[DFT (LDA)] In in I4/mmm: density of states N(E) averaged over approximately E_F ± 0.4 eV = 0.451 states/eV per atom, frequency of the highest optical mode at Γ in the computed cell = 123.2 1/cm
[AM05] La6FeRuBi2 in R3m: density of states N(E) averaged over approximately E_F ± 0.4 eV = 0.805 states/eV per atom
[DFT (LDA)] Nb2Ga3Pd3 in C222: density of states N(E) averaged over approximately E_F ± 0.4 eV = 0.764 states/eV per atom
[DFT-PBEsol] epsilon-Ti2N: density of states N(E) averaged over approximately E_F ± 0.4 eV = 0.504 states/eV per atom
[DFT (LDA)] V8NiPd2Pt in C2/m: density of states N(E) averaged over approximately E_F ± 0.4 eV = 1.061 states/eV per atom
[LAK] IrSnSe4 in P-1: density of states N(E) averaged over approximately E_F ± 0.4 eV = 0.582 states/eV per atom
[HSE06+D3(BJ)] Cu3AgBr4Cl4 in C2/m: density of states N(E) averaged over approximately E_F ± 0.4 eV = 0.109 states/eV per atom, spin polarisation of the electronic states near the Fermi level = -2.83 %, largest atomic spin magnetic moment = 0.645 Bohr magnetons
[DFT (LDA)] Al4Nb7Mo in I4/mmm: density of states N(E) averaged over approximately E_F ± 0.4 eV = 0.803 states/eV per atom
[DFT-r2SCAN] Ti3As4 in I-43d: density of states N(E) averaged over approximately E_F ± 0.4 eV = 0.451 states/eV per atom
[WC] Zr4FeCo in I422: density of states N(E) averaged over approximately E_F ± 0.4 eV = 1.080 states/eV per atom
[optB86b-vdW] AgPt in P4/mmm, periodic 1/1 multilayer: density of states N(E) averaged over approximately E_F ± 0.4 eV = 0.837 states/eV per atom, free-carrier plasma energy averaged over all directions = 6.768 eV, Drude ħω_p (ab-plane component) = 7.529 eV, free-carrier plasma energy in the c direction = 4.904 eV, ⟨ρλ⟩ (orientational average) = 8.613 10⁻¹⁶ Ω m², ρλ perpendicular to the c-axis = 6.944 10⁻¹⁶ Ω m²
[MVS] Ti2FeAl3 in R-3m: density of states N(E) averaged over approximately E_F ± 0.4 eV = 0.651 states/eV per atom, spin polarisation of the electronic states near the Fermi level = -20.52 %, largest atomic spin magnetic moment = 2.571 Bohr magnetons
[DFT-PBEsol] ScTiAg4 in P4/mmm: density of states N(E) averaged over approximately E_F ± 0.4 eV = 0.504 states/eV per atom, spin polarisation of the electronic states near the Fermi level = 12.37 %, largest atomic spin magnetic moment = 0.424 Bohr magnetons
[r2SCAN+rVV10] B2 ScAl in Pm-3m: density of states N(E) averaged over approximately E_F ± 0.4 eV = 0.458 states/eV per atom
[rMS-RPBEl] Y4Ir2AgAuC2 in I4/mmm: density of states N(E) averaged over approximately E_F ± 0.4 eV = 0.335 states/eV per atom
[r2SCAN+rVV10] Hf4AlPb in I422: density of states N(E) averaged over approximately E_F ± 0.4 eV = 0.599 states/eV per atom
[DFT-r2SCAN] NbAu4 in C2/m: density of states N(E) averaged over approximately E_F ± 0.4 eV = 0.712 states/eV per atom, Voigt–Reuss–Hill shear modulus = 24.04 GPa, Hill-averaged Young's modulus = 68.96 GPa, frequency of the highest optical mode at Γ in the computed cell = 173.3 1/cm, VRH Poisson's ratio = 0.434, speed of sound (longitudinal, polycrystalline) = 3.503 km s⁻¹
[DFT-r2SCAN] K3EuBi2S6 in C2/m: density of states N(E) averaged over approximately E_F ± 0.4 eV = 0.395 states/eV per atom, spin polarisation of the electronic states near the Fermi level = 49.30 %, largest atomic spin magnetic moment = 6.382 Bohr magnetons
[DFT-r2SCAN] BaInO3 in Pm-3m: density of states N(E) averaged over approximately E_F ± 0.4 eV = 0.881 states/eV per atom
[DFT-r2SCAN] MgHg3Ir2Cu6 in R3m: density of states N(E) averaged over approximately E_F ± 0.4 eV = 0.393 states/eV per atom, frequency of the highest optical mode at Γ in the computed cell = 305.4 1/cm, mixing energy relative to Mg2IrCu3 and Hg2IrCu3 in the R-3m structure = -20.41 meV per atom
[DFT-PBEsol] Mg3Y6Cu2Ni in Cmmm, -1% biaxial strain in the (010) plane: density of states N(E) averaged over approximately E_F ± 0.4 eV = 0.846 states/eV per atom, strain energy E_s = 1.223 meV per atom, average in-plane normal stress (+ tensile, − compressive) = -0.824 GPa
[rVV10] W2TiMoSe8 in Pmm2: density of states N(E) averaged over approximately E_F ± 0.4 eV = 0.372 states/eV per atom, Voigt–Reuss–Hill shear modulus = 27.84 GPa, Hill-averaged Young's modulus = 70.16 GPa, VRH Poisson's ratio = 0.260
[DFT-HSE06] ZrTi2N3 in P4/nmm: density of states N(E) averaged over approximately E_F ± 0.4 eV = 0.305 states/eV per atom
[OFR2] SrZn2AlSi in C2: density of states N(E) averaged over approximately E_F ± 0.4 eV = 0.231 states/eV per atom